tetragonal TlBi₂O₄I (P4/mmm, tetragonal); r²SCAN+rVV10; shear modulus 17 GPa; E-modulus 47 GPa
trigonal YReOs (P3m1, trigonal); r2SCAN; shear modulus 48 GPa; E-modulus 135 GPa
rhombohedral Hf₃Ni₂Be₇ (R3̄m, rhombohedral); r2SCAN; shear modulus 66 GPa; E-modulus 170 GPa
hexagonal ScTe (P6₃/mmc, hexagonal), spin polarisation off; r2SCAN; shear modulus 34 GPa; E-modulus 88 GPa